crystal, space group, case, method, remark, result
Al6P5As, C222, -, DFT (LDA), -, mh* (harmonic average over directions) 0.323 m0
luzonite Ga3AlAs4, P-43m, -, WC, without LO-TO splitting, highest-frequency Γ mode without LO–TO splitting 354 cm^-1
In6Ga6TeS2Se9, P31m, +3.6% biaxial strain in the (0001) plane, PBE+D3(BJ), -, (0001) out-of-plane strain -2.543 %
monoclinic Sn7Ge, Cm, -, DFT (PBE), -, formation energy 0.04 eV per atom